DFT results

PBEsol run on LaO (space group Fm-3m) finished: average Fermi velocity = 7.244 10⁵ m/s, Voigt–Reuss–Hill shear modulus = 70.43 GPa, E_Hill = 181.2 GPa, elastic stiffness constant C11 = 282.3 GPa, elastic stiffness constant C12 = 70.48 GPa, elastic stiffness constant C44 = 53.31 GPa
PBEsol run on Fe₃Mn (space group P4/mmm) (remark: doubtful) finished: average Fermi velocity = 2.451 10⁵ m/s
WC run on NiCu₃ (space group I4/mmm), +2% uniaxial strain along [100], other dimensions held finished: average Fermi velocity = 5.408 10⁵ m/s
r2SCAN run on L21 AlFe₂Mn, on the lattice of MnFe2Si finished: average Fermi velocity = 1.954 10⁵ m/s, maximum atom-resolved spin moment = 2.023 Bohr magnetons